Computed values

Calculations on the (100) face of Zr-Mn-Pt compound ZrMnPt₂ [I4/mmm, no. 139] (8.0 Å thick film) with mBEEF yield a total magnetic moment per atom of 1.07 μB/atom.